Simulation summary

AlRu₃IrTa₃ (I4mm, tetragonal) by optB86b-vdW (remark: doubtful: it includes the strain energy of another functional's geometry) => formation energy -0.5 eV/atom
NiCoY₂B₂N₂ (P4̄m2, tetragonal), neutral point defect v_Y, supercell of 32 atoms by optB86b-vdW => density of states within about 0.4 eV of the Fermi level 0.243 states/eV per atom